{"formula": "clean Co(0001)", "case": "O atom (bonded to C, and to 2 Co of the surface) of intact adsorbed acetic acid, coverage = 1.19/nm2", "xc": "RPBE ΔSCF on r2SCAN+rVV10 geometries", "remark": "not checked against measurements", "O 1s XPS chemical shift referenced to O bonded to C in the free AcOH molecule after addition of the adsorbate-free surface's work function [eV]": -0.69}
{"formula": "α-cristobalite SiO2(101) with 4.9 single silanols per nm²", "case": "C atom (in C7H12HfNO; bonded to H, 2 C and Hf; one of 5 alike) of the adsorbed product of the step O-Hf(C5H5)(NMe2)2* + H2O → O-Hf(C5H5)(NMe2)(OH)* + HNMe2 (earlier: HfCp(NMe2)3 binds at O-H and loses NMe2 as HNMe2), coverage 0.61 per nm²", "xc": "r2SCAN ΔSCF on r2SCAN+rVV10 geometries", "remark": "its lab check passed, but had no case like this; the product may have lower forms", "C 1s binding energy (referenced to the vacuum level of the adsorbate-free surface, calibrated to one measured line) [eV]": 290.28}
{"formula": "TiO2 in the rutile structure with Zr occupying 3 of the Ti sites in 8 formula units", "case": "SQS, no configurational averaging, zero stress, space group: Cm", "xc": "DD-PBE0 on r2SCAN+rVV10 geometries", "remark": "not checked against measurements", "computed E_gap [eV]": 3.6}
{"formula": "N on O's site with added H near the interface of amorphous SiO2 on amorphous InGaZnO4 (model 2)", "case": "1.8 Å into the amorphous SiO2 from interface 1", "xc": "DFT-HSE06", "remark": "one site in one model; the passivant doesn't stay bonded at the defect; not checked against measurements", "binding energy Eb referenced to an isolated H atom, positive for a bound state, with the defect charge unchanged at +2 [eV]": 4.25, "binding energy Eb referenced to an isolated H atom, positive for a bound state, with the defect charge unchanged at +1 [eV]": 4.10, "H binding energy with EF at the valence band edge of a-InGaZnO4 (free-atom reference, positive = bound) [eV]": 4.87}
{"formula": "AlCl3 adsorbed on a bare amorphous HfO2 slab", "case": "adsorbed as the whole molecule, 0.84 per square nanometre", "xc": "ωB97M-V//r2SCAN+rVV10", "remark": "not checked against measurements; one small patch, and a learned potential made the glass; counts from the monomer, though the vapour can be largely dimers", "adsorption energy E_ads (negative = exothermic) [eV]": -3.79}
{"formula": "silylation channel of the gas-phase SiH3Cl + SiH4 reaction leading to Si2H6 + HCl", "xc": "PW6B95-D3(BJ)//ωB97X-D3(BJ)", "remark": "not checked against measurements", "298 K activation enthalpy for the singlet channel measured from the separated-reactant asymptote [kJ/mol]": 230.6}
{"formula": "clean Mo(110)", "case": "band of the up-and-down vibration of H bonded to three Mo (mixed with the in-plane vibration of H bonded to three Mo; one mode per cell) at the reacting site before the step Br* + H* → HBr (earlier: HBr dissociates at a bond to H), cell covering 1.1 square nanometres", "xc": "DFT-PBEsol", "remark": "such values missed their lab check in r2SCAN+rVV10", "band position (harmonic approximation) [cm-1]": 1166}
{"formula": "polar o-phase of ZrO2 (Pca2₁)", "case": "(001)-oriented film under 0% epitaxial (biaxial) strain, coherent switching in which polar and spacer layers interchange", "xc": "r2SCAN+rVV10", "remark": "not checked against measurements", "ΔEsw (switching barrier) [meV per formula unit]": 44.1, "spontaneous polarisation along c, taken as half the switched charge [μC/cm²]": 53.7}
{"formula": "COOH adsorbed on Ru(0001) in the presence of 1.3 preadsorbed ethylbenzene molecules per nm²", "case": "1.59 nm² cell, PhEt: ethylbenzene", "xc": "RPBE//rev-vdW-DF2", "remark": "the same calculation in rev-vdW-DF2 missed its lab check on clean surfaces", "E_f [H2O(g)/CH4(g)/H2(g) reference] [eV]": 1.74}
{"formula": "C6H5NH2 on clean Cu(111)", "case": "adsorbed as the whole molecule, 1.14 per square nanometre", "xc": "rev-vdW-DF2", "shortest bond length between an N atom of the adsorbate and an Cu atom of the surface [Å]": 2.22}
{"formula": "interstitial H near the interface of amorphous Al2O3 on amorphous In3GaZn2O8", "case": "0.2 Å into the amorphous Al2O3 from interface 2, bonded to 1 O at charge +1, bonded to 1 Ga at charge -1", "xc": "DFT-HSE06", "remark": "one site in one model; the H stays a proton, with its electrons on the stack's own atoms; its depth differs with its charge; this method missed its lab check", "effective correlation energy U for defect charge q = 0 [eV]": -2.44}
{"formula": "fragmentation of adsorbed SiBrCH3 into CH3 and SiBr adspecies on Si-terminated TiSi2(111), Strukturbericht C54", "xc": "harmonic transition-state theory on RPBE//rev-vdW-DF2", "log10 k_fwd (s⁻¹) at 200 °C": -1.6, "log10 k_fwd (s⁻¹) at 300 °C": 1.0, "log10 k_fwd (s⁻¹) at 400 °C": 2.8}
{"formula": "bare AlN(10-10)", "case": "etch step *NH + HCl(g) → Cl (on 1 Al) + *NH-H (HCl splitting its H-Cl bond; once the site has reacted with 1 HCl), 0.93 nm² cell", "xc": "r2SCAN+rVV10", "remark": "charges from the smooth valence density", "net Bader charge on the Al atom involved in the reaction at the transition state [e]": 2.41, "net Bader charge on the N atom involved in the reaction at the transition state [e]": -2.00, "net Bader charge on the Cl atom involved in the reaction at the transition state [e]": -0.51, "net Bader charge on the H atom involved in the reaction at the transition state [e]": 0.40}
{"formula": "bare bixbyite In2O3(111)", "case": "Cl atom (bonded to 2 In of the surface) of reacted SiMe3Cl (split into C3H9Si (on O) and Cl (on In)), coverage 0.56 per nm²", "xc": "r2SCAN ΔSCF on r2SCAN+rVV10 geometries", "remark": "not checked against measurements; other products may be lower", "Cl 2p3/2 binding energy minus that of Cl bonded to Si in gaseous SiMe3Cl [eV]": -1.80, "initial-state part of the Cl 2p3/2 shift (relative to Cl bonded to Si in gaseous SiMe3Cl) [eV]": 0.10, "final-state (screening) part of the Cl 2p3/2 shift (relative to Cl bonded to Si in gaseous SiMe3Cl) [eV]": -1.90}
{"formula": "gaseous IrBr4", "case": "name: iridium tetrabromide", "xc": "B2GP-PLYP-D3(BJ)//ωB97X-D3(BJ)", "remark": "not checked against measurements", "anion vertical detachment energy [eV]": 4.37}
{"formula": "Ga-Zn-O in the amorphous phase (Ga:Zn at. ratio 1:2)", "case": "Zn atom (with a share of the trapped electrons; neighbours O at 1.96, 2.07 and 2.13 Å; nearest metal Zn at 2.36 Å; 4.11 Å from the defect) at interstitial H (charge -1; as a hydroxyl; nearest metals Zn at 2.4 Å, Ga at 2.4 Å, Zn at 2.4 Å, Zn at 2.7 Å and Zn at 2.7 Å)", "xc": "r2SCAN ΔSCF", "remark": "not checked against measurements; a learned potential made the glass; metals trap two of the electrons, and in HSE06 such forms are almost never as stable as charge +1; without the cell's charged background, about 0.2 eV higher per unit of positive charge", "Zn 2p core-level binding energy shift relative to the Zn average in the defect-free film [eV]": -0.14}